First-principles data

Ta-Co-Al compound Ta₃Co₈Al [No. 12], external pressure of 3 GPa | EAM (force field) | mean atomic volume: 12.5 A^3/atom
HfFeCoNi [Pmm2] | GGA-PBEsol | mean atomic volume: 13.0 A^3/atom